Simulation summary

formula	theory	oxygen coverage [ML]
rhodium (111) surface with adsorbed O from an O2 exposure of 30 × 10⁻⁶ Torr·s at 200 K	kinetic Monte Carlo on PET-MAD (a learned potential)	0.86
oxygen on Ru(0001), after 1 L of O2 at 250 K	kinetic Monte Carlo on PET-MAD (a learned potential)	0.34